DFT results

1. bare Cu(111) substrate, ordered monolayer of the phosphonic acid C12H11O3P (R-PO(OH)2 → RPO3H* + ½ H2, R = biphenyl-4-yl), surface density 4.55 molecules per nm², 2 in each cell: r2SCAN+rVV10 on rev-vdW-DF2 geometries (remark: not checked against measurements) ΔE_rxn per molecule (vs uncoated surface + gas, negative if favourable) -2.21 eV, work function of the bare surface 4.96 eV